With r²SCAN+rVV10, we obtain for antipolar o-Hf₀.₅Zr₀.₅O₂ (Pbca) with 12.5% Gd cation substitution compensated by 3.12% vacancies on the O sublattice (coherent with the (111) plane of the polar phase at -2% biaxial strain, in its own most stable orientation, one SQS supercell (Hf₁₄Zr₁₄Gd₄O₆₂)) an average effective coordination number of Gd of 6.9, an average first-shell bond length of Gd of 2.312 Å, an average effective coordination number of Hf of 6.6, an average first-shell bond length of Hf of 2.118 Å, an average effective coordination number of Zr of 6.6 and an average first-shell bond length of Zr of 2.130 Å.